r2SCAN+rVV10 gives C11H19N3O3 in P1 a H–N nearest-neighbor distance of 1.02 angstrom, a C–H nearest-neighbor distance of 1.08 angstrom, a C–O nearest-neighbor distance of 1.21 angstrom and a C–N nearest-neighbor distance of 1.33 angstrom.

r2SCAN+rVV10 gives Cs2Pm2PuS6 in C2/m a Pu–S nearest-neighbor distance of 2.70 angstrom, a Pm–S nearest-neighbor distance of 2.82 angstrom and a Cs–S nearest-neighbor distance of 3.50 angstrom.

r2SCAN+rVV10 gives C20H22O4 in C2 a C–H nearest-neighbor distance of 1.08 angstrom, a C–O nearest-neighbor distance of 1.22 angstrom and a NN C–C separation of 1.34 angstrom.

r2SCAN+rVV10 gives CsBSe3 in P2_1/c a B–Se nearest-neighbor distance of 2.04 angstrom and a Cs–Se nearest-neighbor distance of 3.57 angstrom.

r2SCAN meta-GGA predicts that Tl3AgCr4O14 in C2/c has a Cr–O nearest-neighbor distance of 1.60 angstrom, an Ag–O nearest-neighbor distance of 2.25 angstrom and a Tl–O nearest-neighbor distance of 2.66 angstrom.

r2SCAN+rVV10 predicts that NbPd2Se3 in P2_1/m has a Pd–Se nearest-neighbor distance of 2.47 angstrom and a Nb–Se nearest-neighbor distance of 2.53 angstrom.

r2SCAN meta-GGA predicts that KBe4P3 in P4/mmm has a Be–P nearest-neighbor distance of 2.15 angstrom and a K–P nearest-neighbor distance of 3.38 angstrom.

r2SCAN meta-GGA predicts that Cu2AlTeSe2 in Cmc21 has a Cu–Se nearest-neighbor distance of 2.38 angstrom, an Al–Se nearest-neighbor distance of 2.40 angstrom and a Cu–Te nearest-neighbor distance of 2.59 angstrom.